Simulation summary

compound & space group & method & atomic volume [Å3/atom] \\
\hline
tetragonal LiAgGa2Te4 & No. 82 & DFT-PBEsol & 29.5 \\
rhombohedral HgGeF6 & No. 148 & DFT-PBEsol & 13.8 \\
PbB2Se2S2 & C2 & DFT-PBEsol & 20.1 \\
hexagonal SrPt3Ga2 & No. 191 & optB88-vdW & 18.8 \\